Si2 W1 [#139], titanium diffusion by exchange with a vacancy, on W's site, paired with a vacancy of W, rich limits set by the pure elements or spontaneous vacancies, ignoring other compounds by PBEsol on r2SCAN geometries (remark: the same calculation in r2SCAN missed its lab check; may not be converged with the cell's size; an upper bound; diffusion in real samples may be far faster) -> diffusion activation energy at the equilibrium vacancy concentration under W-rich conditions 9.85 eV, diffusion activation energy at the equilibrium vacancy concentration under Si-rich conditions 8.52 eV
B in an interstitial site at the (011) twin boundary of MnP-structured NiSi, one solute atom per 0.66 nm² by RPBE (remark: not checked against measurements) -> lowest segregation energy relative to an interstitial site in bulk NiSi (negative = favored) -0.45 eV
Ta single atom + V_Se(top) in free-standing GaSe monolayer by HSE06+rVV10 on r2SCAN+rVV10 geometries (remark: the same calculation in r2SCAN+rVV10 missed its lab check; the atom pulls one of the sheet's from its place) -> depth of the deepest binding site below the free-atom energy (positive if bound) 6.80 eV, energy of the transition state for crossing the sheet, with the free atom as zero -4.28 eV, ΔE at the most stable site, relative to an adatom on the defect-free sheet -5.52 eV, transition-state energy for passing through the sheet, relative to an adatom on the pristine sheet -3.01 eV
pristine Mo(110), reaction SiH2(NEt2)2 → SiH(NEt2)2* + H* (SiH2(NEt2)2 = bis(diethylamino)silane) at a full inhibitor layer of (dimethylamino)trimethylsilane (bound by SiMe3(NMe2) → SiC5H14N* + ½ H2; 2.0 per nm²), 1.54 nm² cell by rev-vdW-DF2//r2SCAN+rVV10 (remark: not checked against measurements; the inhibitors move aside, over an unknown barrier; the top may be a constrained point on the way into the layer) -> E$_{TS}$ − E(separated reactants) 0.21 eV
dissociation of SiHN(CH$_3$)$_2$* into SiN(CH$_3$)$_2$* and H* on the Si-terminated TiSi(210) surface (lattice parameters b < c < a) by r2SCAN+rVV10//rev-vdW-DF2 (remark: the same calculation in rev-vdW-DF2 missed its lab check) -> activation barrier relative to the adsorbed reactant 0.61 eV
the gas-phase dissociative ionization e⁻ + B(SiMe3)Cl2 → B(SiMe3)Cl⁺ + Cl + 2 e⁻ by CCSD(T)//ωB97X-D3(BJ) (remark: not checked against measurements) -> minimum energy thermochemically required for the reaction at 0 K 11.36 eV
the reactant complex of the gas-phase reaction Ru(C2H5)Cp(CO) + SiH3OH → RuH(OSiH3)(C2H5)Cp(CO), singlet; second reactant: a molecular model of a lone silanol, in its smallest model; surface modeled: silica by PBE0-D3(BJ)//ωB97X-D3(BJ) (remark: not checked against measurements) -> ΔH(298 K) relative to separated reactants -30.6 kJ mol⁻¹
breakdown of Pt(CH$_3$)(CO) already adsorbed on platinum (111) into Pt(CH$_3$)* and CO* by harmonic transition-state theory on optB88-vdW//rev-vdW-DF2 (remark: the same calculation in rev-vdW-DF2 missed its lab check on barriers) -> base-10 logarithm of the forward reaction rate constant in s⁻¹ at 200 °C 9.4, base-10 logarithm of the forward reaction rate constant in s⁻¹ at 300 °C 10.1, base-10 logarithm of the forward reaction rate constant in s⁻¹ at 400 °C 10.5, base-10 logarithm of the per-site reverse rate constant in s⁻¹ at 300 °C and unit coverages 10.3
HF pathway for Si–N cleavage of the SiO_xN_y model cluster Si(OSiH$_3$)(NH$_2$)$_2$-NHSiH$_3$ in water, 3 further explicit waters, etchant at 1 mol/L, associative path by ωB97M-V/C-PCM//B3LYP-D4 (remark: this method missed its lab check; in ωB97M-V/SMD it lies below a neighboring minimum, so is no barrier from that side) -> ΔG(separated reactants → H-transfer TS3) at 25 °C -16.2 kJ mol⁻¹
reaction [NbOF$_2$(OH)(H$_2$O)$_2$](aq) ⇌ [NbOF$_2$(OH)$_2$(H$_2$O)]⁻(aq) + H⁺(aq) by PBE0-D3(BJ)/SMD//B3LYP-D4 with 12 explicit outer waters (remark: the same calculation in ωB97M-V/SMD missed its lab check; the method's mean absolute error on like measurements is 2.2 log units) -> pKa value at 25 °C 2.7
In-Ga-Zn oxide (amorphous, 2:1:3 metal atomic ratio), 10 O atoms (those within 4 Å of the defect) at an O vacancy (charge +2; the missing O was bonded to 2 In, 1 Ga and 1 Zn; nearest metals In at 2.2 Å, Ga at 2.3 Å, In at 2.3 Å, Zn at 2.9 Å and Zn at 3.4 Å) by r²SCAN (remark: not checked against measurements; a learned potential made the glass; includes a lasting rearrangement of the glass; without the cell's charged background, about 0.2 eV higher per unit of positive charge) -> average O 1s XPS binding-energy shift (initial-state approximation, referenced to the same atoms without the defect) 0.11 eV
bare RuAl(110), C atom (in C10H9Ru; bonded to 2 C and Ru, and to Ru of the surface) of reacted RuCp2 (split into C10H9Ru (on Al and Ru) and H (on Ru)), coverage 1.00 per nm² by PBEsol ΔSCF on r2SCAN+rVV10 geometries (remark: its lab check passed, but had no case like this; other products may be lower) -> C 1s core-level binding energy relative to E$_F$ (calibrated against one experimental peak) 284.63 eV
interstitial H in amorphous In-Ga-Zn oxide (In:Ga:Zn = 1:4:1), mean over samples by HISS (remark: a learned potential made the glass; not checked against measurements; some of its traps are shallow in r2SCAN, and may ionise in a larger cell) -> (+1/-1) charge transition level below the conduction band minimum, between the most stable site of each charge state 0.05 eV
CH$_3$C(CH$_3$)CH$_3$ on N/Ti-terminated TiN(100) by RPBE//rev-vdW-DF2 (remark: the same calculation in rev-vdW-DF2 missed its lab check) -> ΔE$_f$ [CH$_4$(g)/H$_2$(g) reference] 3.71 eV
reaction Mo(N(CH3)2)(NH2)* → Mo(N(CH3)2)(NH)* + H* on Mo/N-terminated β-Mo2N(001) by optB88-vdW//rev-vdW-DF2 (remark: this method puts whole depositions too far uphill) -> Δ$_r$E for separately adsorbed species 0.03 eV
gas-phase reaction MoF5 + NH3 → MoF4(NH2) + HF by PBE0-D3(BJ) (remark: not checked against measurements; the reactants first form a complex; the barrier from the reactants' complex may be much higher) -> one-step activation enthalpy at 298 K relative to the separated reactants -8.1 kJ mol⁻¹, activation entropy ΔS‡ at 298 K and 1 bar, elementary step, referenced to the isolated reactants -163 J/(mol K)
amorphous InGaZnO4 (cooled at 270 K/ps), Ga atom (bonded to 4 O; 3.81 Å from the defect) at an O vacancy holding one H (charge +1; as H on metal; the missing O was bonded to 2 In and 2 Ga; nearest metals Ga at 1.8 Å, In at 2.1 Å, Ga at 2.3 Å, In at 2.5 Å and In at 3.6 Å) by HSE06 on r2SCAN geometries (remark: such values missed their lab check; a learned potential made the glass) -> ⁷¹Ga quadrupole coupling C_Q (eQV_zz/h) 19.8 MHz
tricarbonyl(1,3-cyclohexadiene)ruthenium adsorbed on bare α-MoO3(010), coverage 0.77 per nm², intact by rev-vdW-DF2//r2SCAN+rVV10 (remark: not checked against measurements; the gap nearly closes, so it's sensitive to the cell and method) -> energy of adsorption, negative when adsorption is favorable -0.46 eV
gas-phase dissociative ionization e⁻ + Si(NH2)(NMe2)3 → Si(NH2)(NMe2)2 + NMe2⁺ + 2 e⁻ by r2SCAN-D4//ωB97X-D3(BJ) (remark: not checked against measurements; a ground state's spin is unsure; the ion is taken intact, though it has a lower isomer) -> minimum energy thermochemically required for the reaction at 0 K 12.44 eV
interstitial O near the a-Al$_2$O$_3$/a-InGaZnO$_4$ interface, 2.3 Å into the amorphous InGaZnO4 from interface 1, bonded to 2 O at charge +2, bonded to 2 Ga + 1 Zn at charge -2, Fermi level at the VBM of amorphous InGaZnO4, against O2 molecules by HSE06 (remark: one site in one model; the defect moves or rebonds away from this site; not converged with the cell's size; not checked against measurements) -> formation energy (q = -1) 2.60 eV
B33 HfNi [Cmcm], r2SCAN structure, axes a < c < b by r2SCAN + Boltzmann transport with a constant mean free path (remark: this method missed its lab check; a component's sign depends on the scattering that is assumed; the bands' parts of the mean Hall coefficient nearly cancel, so unequal scattering could change even its sign) -> low-field ordinary Hall constant at 295 K for a field applied along the a direction (positive if hole-like) -0.715 ×10⁻¹⁰ m³/C, ordinary Hall effect (OHE) coefficient in a weak b-axis magnetic field at 295 K (negative for electrons) 0.859 ×10⁻¹⁰ m³/C, 295 K low-field ordinary Hall coefficient (B along c, electrons negative, holes positive) -1.15 ×10⁻¹⁰ m³/C, direction-averaged ordinary low-field Hall coefficient R$_H$ at 295 K (negative for electrons) -0.334 ×10⁻¹⁰ m³/C
the reaction Ru(Me-amd)* + O* → Ru* + CH3NC(CH3)(O)NCH3* on Ru(10-15), Me-amd: N,N'-dimethylacetamidinate by optB88-vdW//rev-vdW-DF2 (remark: this method puts whole depositions too far uphill) -> Δ$_r$E for separately adsorbed species 1.27 eV
Ca-Zr co-doped wurtzite AlN with 8.33% Ca and 8.33% Zr on the cation sites, (0001) film at +3% biaxial strain, one quasi-random Al40Ca4Zr4N48 cell, single domain by LDA (remark: not checked against measurements) -> elastic constant C$_{11}$ 288 GPa, elastic constant C$_{12}$ 115 GPa, elastic constant C$_{13}$ 117 GPa, elastic constant C$_{33}$ 199 GPa, elastic constant C$_{44}$ 110 GPa
an isolated pair of neutral F and Pt atoms, lowest electronic state found, relative to the separate atoms by scalar-relativistic LDA (remark: not checked against measurements) -> energy relative to the separated atoms at R = 0.6 Å 561.7 eV, energy relative to the separated atoms at R = 0.7 Å 314.4 eV
amorphous InZnO_x (In/Zn = 1/3), 81 O atoms, defect-free, quenched sample 2 by r²SCAN (remark: such values missed their lab check; a learned potential made the glass) -> average magnitude of the ¹⁷O quadrupole coupling constant C_Q over all O atoms 2.33 MHz, mean absolute ¹⁷O C_Q of the 5 OM3 sites (M = metal) 4.08 MHz, mean absolute ¹⁷O C_Q of the 67 OM4 sites (M = metal) 2.23 MHz, mean absolute ¹⁷O C_Q of the 9 OM5 sites (M = metal) 2.13 MHz
gas-phase dissociative electron attachment e⁻ + Ti(NMe2)2(OH) → Ti(NMe2)2 + OH⁻ by r2SCAN-D4//ωB97X-D3(BJ) (remark: not checked against measurements) -> minimum energy thermochemically required for the reaction at 0 K 3.56 eV
bare Rh(111), F atom (bonded to S, and to Rh of the surface; one of 2 alike) of intact adsorbed SF4, coverage 1.01 per nm² by RPBE ΔSCF on r2SCAN+rVV10 geometries (remark: not checked against measurements) -> shift in fluorine 1s binding energy, referred to the vacuum level by adding the adsorbate-free surface's work function, from that of S-bonded F lying 1.66 Å from its heavy neighbor in SF$_4$ vapor -3.79 eV
elementary step *MoF$_4$ → *MoF$_3$ + *F on tetragonal-phase MoSi$_2$(110) with mixed Mo/Si termination by RPBE//rev-vdW-DF2 -> activation barrier relative to the adsorbed reactant 0.77 eV
gas-phase EI fragmentation pathway RuF2(NH2) + e⁻ → RuF(NH2) + F⁺ + 2e⁻ by ωB97M-V//ωB97X-D3(BJ) (remark: not checked against measurements; a ground state's spin is unsure) -> minimum energy thermochemically required for the reaction at 0 K 21.41 eV
clean GaP(110), reaction Mg(C5H5)2(g) → MgC5H5* + C5H5* (dissociative adsorption; MgC5H5 goes to the P atom and C5H5 to the Ga atom) at two bonded surface atoms (bare Ga and bare P), 1.25 nm² cell by r2SCAN+rVV10 (remark: the saddle covers only part of the step) -> TS distance between the Mg and P atoms that become bonded 2.79 Å, TS distance between the C and Ga atoms that become bonded 2.78 Å, length of the shortest of 5 scissile Mg–C bonds in the TS geometry 2.29 Å, TS bond length r(Mg–C), longest of 5 bonds broken in the reaction 3.51 Å, lower bound on ν‡ (imaginary mode, absolute value) 47 cm^-1
aqueous-phase reaction of CH$_3$COOH with Si(CH$_3$)$_3$(OSiH$_3$) to form Si(CH$_3$)$_3$(OC(O)(CH$_3$)) and SiH$_3$(OH), undissociated molecules at 1 mol/L in pure water, no explicit solvent by r2SCAN-D4/SMD//B3LYP-D4 (remark: checked against only a few measurements) -> G(products) − G(reactants) at 25 °C 20.1 kJ mol⁻¹
otherwise H-passivated Si(001)-(2×1) surface, band of the rock of SiH3 bonded to Si (2 modes per cell) at the reacting site after the step Si2H6(g) → SiH3* + SiH3* (at neighbouring atoms of two dimers in one row (bare Si and bare Ge)), 2.4 nm² cell by r2SCAN+rVV10 (remark: the product may have lower forms) -> share of the assigned vibration in the band 79 %